La₃YSc₄O₁₂ [Pm] by SevenNet-0 (machine-learned potential) => ΔE_mix vs. Pnma LaScO₃ and Pnma YScO₃ 5.625 meV/atom